Simulation summary

When ScPuBr$_{4}$ (space group P$\bar{1}$, #2) is calculated with r2SCAN+rVV10, the volume is 30 Å³/atom.
We ran r²SCAN on ThAl$_{3}$ (space group P6$_{3}$/mmc, #194) and found that its interband ε2 (0.5 eV) is 37, its interband ε2 (0.75 eV) is 39, its interband ε2 (1 eV) is 52, its interband ε2 (1.25 eV) is 48, its interband ε2 (1.5 eV) is 43 and its interband ε2 (2 eV) is 32.
We ran r²SCAN on Si$_{3}$As$_{4}$ (space group P$\bar{4}$3m, #215) and found that its electrons per atom (filled shells, Si 3p) is 2.5, its electrons per atom (filled shells, As 4s) is 1.6, its band centre from the valence band top (filled shells, As 4s) is -10.61 eV, its electrons per atom (filled shells, As 4p) is 3.5 and its band centre from the valence band top (filled shells, As 4p) is -3.29 eV.
We ran r²SCAN on Mn2CuGe2 (space group Pmma) and found that its volume is 14 Å³/atom.
We ran r²SCAN on Hf$_{4}$CoNiP$_{2}$ (space group Pm, #6) and found that its plasma frequency is 2.54 eV, its rms Fermi velocity is 2.76 ×10⁵ m/s, its resistivity times mean free path is 22.6 ×10⁻¹⁶ Ω m², its lowest plasma frequency is 2.04 eV, its highest plasma frequency is 2.91 eV and its resistivity times mean free path along best axis is 18.3 ×10⁻¹⁶ Ω m².
We ran r²SCAN on hexagonal TbNi₃Ga₂ intermetallic (space group P6/mmm, #191) (remark: metallic, and in good metals electrons carry most of the heat) and found that its bulk over shear modulus is 2.15, its longitudinal sound speed is 5.03 km/s, its transverse sound speed is 2.69 km/s, its mean sound speed is 3.01 km/s, its Debye temperature is 366 K and its minimum lattice thermal conductivity is 0.97 W/(m K).
When Hf$_{3}$Au$_{4}$Ge$_{2}$ (space group P$\bar{6}$2m, #189) is calculated with r²SCAN, the resistivity times mean free path along worst axis is 47.5 ×10⁻¹⁶ Ω m².
When LaRuGa (space group P4/nmm, #129) is calculated with r²SCAN, the unscreened plasma energy of free electrons is 2.15 eV, the least unscreened plasma energy over polarisations is 2.02 eV, the lowest plasmon is 12.64 eV, the sunlight absorbed by an opaque piece is 48 %, the daylight through a 10 nm film is 22 % and the width of hyperbolic range is 0.00 eV.
When CuGaCl4 (space group Pna21) is calculated with r²SCAN, the elastic constant (C44) is 6.8 GPa, the elastic constant (C55) is 5.1 GPa and the elastic constant (C66) is 8.1 GPa.
When SrCoPH (space group P4/nmm, #129) is calculated with r²SCAN, the mean Bader charge (Sr) is 1.45 e, the mean Bader charge (Co) is 0.13 e, the mean Bader charge (P) is -0.84 e and the mean Bader charge (H) is -0.74 e.
When Pd$_{3}$Pt$_{3}$Ag$_{2}$ (space group C2/m, #12) is calculated with r²SCAN, the states at Fermi level with spin-orbit coupling is 1.07 per eV per atom.
When UPu$_{2}$S$_{5}$ (space group Pnma, #62) is calculated with r²SCAN, the computed band gap is 0.0 eV.